With r2SCAN+rVV10, we obtain for Co₂NbZn (Fm3̄m) a net magnetic moment of 0.00 μB/atom.

With r2SCAN+U, we obtain for BeMnNiO₄ (P4₁22) (remark: the magnetic order is undecided) a net magnetic moment of 0.00 μB/atom.